DFT results

2H-TaS2, +3% (0001) biaxial strain / r²SCAN+D3(BJ) / density of states within about 0.2 eV of the Fermi energy 0.859 states/eV per atom / elastic strain energy 28.74 meV/atom / mean in-plane stress (negative in compression) 7.616 GPa